Simulation summary

According to PET-OMat-S (machine-learned potential), Ta2ZrSiC4 (space group #156) has a wavenumber of the lowest-lying optical phonon at the Brillouin zone centre (negative if imaginary) of 55.66 cm^-1. According to PET-OMat-S (machine-learned potential), Zr4GaPN2 (space group P-6m2) has a wavenumber of the lowest-lying optical phonon at the Brillouin zone centre (negative if imaginary) of 92.16 cm^-1.